## ordered MgSi0.5Ge0.5N2 in #7
optB88-vdW results
remark: doubtful: it includes the strain energy of another functional's geometry
excess enthalpy over a mechanical mixture of Pna21 MgSiN2 and Pna21 MgGeN2: 3.500 meV per atom